formula & symmetry & system & functional & remark & result \\
\hline
tetragonal MgHgGe2As4 & I-4, no. 82 & - & PET-OMat-S (machine-learned potential) & - & bulk modulus B 50 GPa \\
CaAuHg3 & I4mm & - & DFT (PBEsol) & without LO-TO splitting & highest Γ-point phonon frequency 143 cm^-1 \\
orthorhombic TiNb2RuN4 & Pmm2, no. 25 & - & HSE06 hybrid DFT & - & formation energy per atom -0.90 eV per atom \\
triclinic ZnInGaSe2STe & P1, no. 1 & - & r2SCAN meta-GGA & - & electron effective mass m* 0.17 mₑ \\
Cd4HgS4Te & Imm2 & -1% biaxial strain in the (001) plane & r2SCAN meta-GGA & - & volume 27.2 Å³/atom \\
rhombohedral In5As4Sb & R3m, no. 160 & at 0.5 gigapascals & DFT (PBEsol) & - & volume 29.2 Å³/atom \\
tetragonal SrPb2SnO & P4/mmm, no. 123 & - & HSE06 hybrid DFT & doubtful & N(E) within ~0.2 eV of EF 0.181 states/eV per atom \\
monoclinic Ba2SrZn3O6 & C2, no. 5 & - & HSE06 hybrid DFT & - & isotropic aggregate VS 2.564 km s⁻¹; θD from the mean sound velocity 337.6 K \\
MnCo2FeN & P4/mmm & - & DFT (PBEsol) & - & magnetic moment 1.35 Bohr magnetons per atom \\
wurtzite-kesterite CZSiS & - & biaxial ε∥ = +1.2%, (100) plane & r2SCAN meta-GGA & without LO-TO splitting & highest Γ-point phonon frequency 503 cm^-1 \\
CdCN2 & R-3m & - & DD-RSH-CAM & - & calculated E_gap 4.39 eV \\
monoclinic NiCuAl2 & Cm, no. 8 & - & r2SCAN meta-GGA & - & calculated E_gap 0.00 eV \\
LaAg3Si2 & Cmmm & - & HISS+SOC & - & volume 19.5 Å³/atom \\
rhombohedral InAl3N4 & R3m, no. 160 & biaxial ε∥ = +3.6%, (0001) plane & r2SCAN meta-GGA & - & calculated lowest direct bandgap 1.834 eV \\
tetragonal tetrachlorosilane & I-42m, no. 121 & - & DD-RSH-CAM & - & calculated E_gap 9.95 eV \\
beta-silyl rubidium & - & - & N12 & - & bulk modulus B 10 GPa \\
rhombohedral cesium hexafluoroaurate(V) & R-3m, no. 166 & biaxial ε∥ = +1%, (0001) plane & PBE0-1/3+SOC & - & volume 19.9 Å³/atom \\
HgZnSn2Sb4 & I-4 & at 4.5 GPa & HSE06 hybrid DFT & - & calculated lowest direct bandgap 0.371 eV \\
monoclinic TaNb3CN & Cm, no. 8 & using the TaMo3CN cell parameters & HSEsol+SOC & - & N(E) within ~0.2 eV of EF 0.462 states/eV per atom \\
monoclinic In10PN & P2/m, no. 10 & using the Y10PN cell parameters & DFT (PBEsol) & - & mean distance to the closest neighbouring atom 2.889 Å; mean radius of the first coordination shell around the indium site 3.493 Å \\
tetragonal Al2AsBi & I-42d, no. 122 & - & DFT (PBEsol) & without LO-TO splitting & highest Γ-point phonon frequency 348 cm^-1 \\
rhombohedral Cs3AsS3 & R3m, no. 160 & - & r2SCAN meta-GGA & - & εs 8.8 \\
trigonal Ni2Ga2Pb & P-3m1, no. 164 & - & DFT (PBEsol) & - & C33 232.4 GPa; C44 38.74 GPa; isotropic Poisson ratio (VRH) 0.378; polycrystalline longitudinal sound velocity 3.918 km s⁻¹; isotropic aggregate VS 1.736 km s⁻¹; θD from the mean sound velocity 231.6 K \\
rhombohedral Mg2Zn3Se4Te & R3m, no. 160 & uniaxial strain ε = -1.2% along [1-100] & SevenNet-l3i5 (machine-learned potential) & - & volume 26.1 Å³/atom \\